Computed values

4H-SiC [P6₃mc, hexagonal], La replacing Si, defects of charge -1 on quasi-cubic Si sites of the 4H lattice, mean over crystal directions, ignoring scattering by free carriers by r²SCAN + T-matrix and Boltzmann transport (remark: this method missed its lab check on dopants that give free carriers; the defect's scattering is probably a little low) → κ_ph (T = 300 K, n_def = 1 × 10¹⁷ cm⁻³) 425 W/m·K, lattice component of the thermal conductivity at 300 K with 1 × 10¹⁸ defects per cm³ 399 W/m·K, lattice thermal conductivity κ_l (300 K, 1e19 defects/cm³) 296 W/m·K, lattice thermal conductivity at 300 K for a defect concentration of 1 × 10²⁰ cm⁻³ 129 W/m·K
monoclinic HfO2 [P21/c], C on O's site, threefold O site, charge +4, C relaxed off the site, like an interstitial beside a vacancy, no free-carrier scattering, 1e20 defects/cm³, averaged over directions by r²SCAN + T-matrix and Boltzmann transport (remark: this method missed its lab check on dopants that give free carriers; the defect's scattering is probably a little low; the host's anharmonic force constants fit less well than usual) → lattice thermal conductivity κ_L at 300 K including only the force-constant perturbation of the defect 8.99 W/m·K
beta-Si₃N₄ [P6₃/m, hexagonal], O replacing N, -1 charged defects on the threefold-axis N site (2c), 1×10^20 per cm³, phonon scattering by free carriers not included, mean over crystal directions by PBEsol (partly with r²SCAN force constants) + T-matrix and Boltzmann transport (remark: the same calculation in r2SCAN missed its lab check on dopants that give free carriers; the defect's scattering is probably a little low; this method makes the pure crystal's conductivity far too high) → phonon thermal conductivity k_ph at 300 K for a Casimir length of 20 nm 16.7 W/m·K, phonon thermal conductivity k_ph at 300 K for a Casimir length of 100 nm 33.1 W/m·K, phonon thermal conductivity k_ph at 300 K for a Casimir length of 1000 nm 62.2 W/m·K
alpha-Al₂O₃, Mn replacing Al, defects with charge -1 and 5 unpaired electrons, no phonon scattering by free carriers, mean over crystal directions by HSE06 (partly with r²SCAN force constants) + T-matrix and Boltzmann transport (remark: the same calculation in r2SCAN missed its lab check on dopants that give free carriers; the defect's scattering is probably a little low; leaves out scattering by the defect's spin or reorientation) → κ_ph (T = 300 K, n_def = 1 × 10¹⁷ cm⁻³) 37.3 W/m·K, lattice component of the thermal conductivity at 300 K with 1 × 10¹⁸ defects per cm³ 37.2 W/m·K, lattice thermal conductivity κ_l (300 K, 1e19 defects/cm³) 36.3 W/m·K, lattice thermal conductivity at 300 K for a defect concentration of 1 × 10²⁰ cm⁻³ 30.8 W/m·K, phononic thermal conductivity at 300 K with 1 × 10²¹ defects per cubic centimetre 18.6 W/m·K
alpha-Ga₂O₃, P replacing Ga, neutral defects, 1 × 10²⁰ cm⁻³, directionally averaged by PBEsol (partly with r²SCAN force constants) + T-matrix and Boltzmann transport (remark: the same calculation in r2SCAN missed its lab check) → lattice thermal conductivity κ_L at 300 K in the mass-only approximation for defect scattering 14.9 W/m·K, lattice thermal conductivity κ_L at 300 K including only the force-constant perturbation of the defect 13.3 W/m·K
C [Fd-3m, cubic], O on a lattice site, charge state +2, free-carrier scattering neglected by HSE06 (partly with r²SCAN force constants) + T-matrix and Boltzmann transport (remark: the same calculation in r2SCAN missed its lab check on dopants that give free carriers; from a small supercell, whose images affect the defect strongly) → κ_ph (T = 300 K, n_def = 1 × 10¹⁷ cm⁻³) 2600 W/m·K, lattice component of the thermal conductivity at 300 K with 1 × 10¹⁸ defects per cm³ 2490 W/m·K, lattice thermal conductivity κ_l (300 K, 1e19 defects/cm³) 1940 W/m·K, lattice thermal conductivity at 300 K for a defect concentration of 1 × 10²⁰ cm⁻³ 903 W/m·K, phononic thermal conductivity at 300 K with 1 × 10²¹ defects per cubic centimetre 356 W/m·K
wurtzite AlN [P63mc], As on N's site, neutral, 1e20 defects/cm³, averaged over directions by r²SCAN + T-matrix and Boltzmann transport (remark: this method missed its lab check) → phonon thermal conductivity k_ph at 300 K for a Casimir length of 20 nm 27.6 W/m·K, phonon thermal conductivity k_ph at 300 K for a Casimir length of 100 nm 54.7 W/m·K, phonon thermal conductivity k_ph at 300 K for a Casimir length of 1000 nm 85.3 W/m·K
rutile GeO2 [P42/mnm], Cl on O's site, charge +1, no free-carrier scattering, 1e20 defects/cm³, averaged over directions by HSE06 (partly with r²SCAN force constants) + T-matrix and Boltzmann transport (remark: the same calculation in r2SCAN missed its lab check on dopants that give free carriers; rough, as an atom is too loosely held to be harmonic) → lattice thermal conductivity κ_L at 300 K in the mass-only approximation for defect scattering 50.9 W/m·K
zinc-blende GaAs [F-43m], P on Ga's site, charge +1, 1 unpaired electron, no free-carrier scattering, 1e20 defects/cm³ by r²SCAN + T-matrix and Boltzmann transport (remark: this method missed its lab check on dopants that give free carriers; the defect's scattering is probably a little low; leaves out scattering by the defect's spin or reorientation) → phonon thermal conductivity k_ph at 300 K for a Casimir length of 20 nm 5.17 W/m·K, phonon thermal conductivity k_ph at 300 K for a Casimir length of 100 nm 8.98 W/m·K, phonon thermal conductivity k_ph at 300 K for a Casimir length of 1000 nm 12.8 W/m·K
GaInZnO₄ [R3m, rhombohedral], As replacing Ga, ordered cell, defect charge +2, defect density 1e20 cm⁻³, scattering by free carriers not included by PBEsol (partly with r²SCAN force constants) + T-matrix and Boltzmann transport (remark: the same calculation in r2SCAN missed its lab check on dopants that give free carriers; the defect's scattering is probably a little low; the real, disordered material conducts heat much less well) → in-plane (⊥ c) lattice thermal conductivity at 300 K 22.7 W/m·K, κ_L ∥ c at 300 K 17.6 W/m·K
wurtzite GaN [P63mc], Sr on Ga's site, charge -1, no free-carrier scattering, 1e20 defects/cm³ by PBEsol (partly with r²SCAN force constants) + T-matrix and Boltzmann transport (remark: the same calculation in r2SCAN missed its lab check on dopants that give free carriers; the defect's scattering is probably a little low; from a small supercell, whose images affect the defect strongly) → in-plane (⊥ c) lattice thermal conductivity at 300 K 96.9 W/m·K, κ_L ∥ c at 300 K 93.0 W/m·K